First-principles data

vdW-DF-cx predicts that UPd5Al2 (I4/mmm) ((110) biaxial strain, ε = +2.25%) has a density of states within about 0.2 eV of the Fermi level of 1.103 states/eV per atom, a spin polarisation near the Fermi level of 77.46 % and a largest spin moment on one atom of 2.048 μB. DFT-r2SCAN predicts that Cr (Im-3m) (shear strain of +4.5% between the [001] and [110] directions) has a density of states within about 0.2 eV of the Fermi level of 0.624 states/eV per atom, a mean Fermi velocity of 5.621 10⁵ m/s and an energy relative to the unstrained cell of 6.538 meV/atom. DFT-HSE06 gives PuGe (Pnma) ((100) biaxial strain, ε = +1.5%) a density of states within about 0.2 eV of the Fermi level of 0.313 states/eV per atom, a spin polarisation near the Fermi level of 9.76 % and a largest spin moment on one atom of 5.016 μB. BEEF-vdW gives Mn3Fe4Co (P2/m) a density of states within about 0.2 eV of the Fermi level of 1.293 states/eV per atom, a spin polarisation near the Fermi level of 38.95 % and a largest spin moment on one atom of 2.273 μB. r2SCAN+SOC gives ScZr2As (Cmcm) a density of states within about 0.2 eV of the Fermi level of 0.934 states/eV per atom. DFT-r2SCAN gives MnFe4Co2Pd (I4/mmm) a density of states within about 0.2 eV of the Fermi level of 0.636 states/eV per atom, a spin polarisation near the Fermi level of -54.23 % and a largest spin moment on one atom of 3.243 μB. DFT-PBEsol gives NiZn2Cu4 (R3m) a density of states within about 0.2 eV of the Fermi level of 0.437 states/eV per atom. DFT-PBEsol predicts that AlB2-type HfB2 (P6/mmm) (+3% strain along the [1-100] axis, no transverse cell relaxation) has a density of states within about 0.2 eV of the Fermi level of 0.109 states/eV per atom, an energy relative to the unstrained cell of 15.24 meV/atom and a uniaxial stress, positive in tension of 16.80 GPa.